| formula | space group | system | method | remark | result |
|---|---|---|---|---|---|
| GaN | - | slab model of the (110) surface, thickness ≈ 8 Å, In substituted for the outermost Ga | WC | - | electron affinity 4.46 eV |
| AlAsGa3P3 | No. 38 | - | GGA-PBEsol | - | formation energy -0.42 eV per atom |
| AlInO3 | No. 161 | - | HSE06@PBE | - | theoretical smallest direct gap 3.863 eV |
| Mo3S4Se3TeW | No. 6 | - | PET-OMAD-S (machine-learned potential) | doubtful: it includes the strain energy of another functional's geometry | formation energy -0.76 eV per atom |